Calculated properties

According to r²SCAN+rVV10, K$_{2}$BeTiO$_{4}$(101) in Pca2$_{1}$ has a surface energy of 0.68 J/m².
According to r2SCAN, the (10-13) surface of FeV3N4 in P63/mmc has a surface energy of 2.65 J/m².